Simulation summary

Calculations on the nitrogen–silicon complex (N_{O}–Si_{Al}) in rhombohedral LaAlO3 (ground-state structure at each charge state q) with DFT (r2SCAN) (remark: rough, as the host's stress is far from linear; not checked against measurements) yield a lowest principal value of the elastic dipole (positive if it expands the crystal) (charge +4, Fermi level at the valence band top) of 7.8 eV, a middle principal value of the elastic dipole (positive if it expands the crystal) (charge +4, Fermi level at the valence band top) of 16.1 eV and a highest principal value of the elastic dipole (positive if it expands the crystal) (charge +4, Fermi level at the valence band top) of 33.3 eV.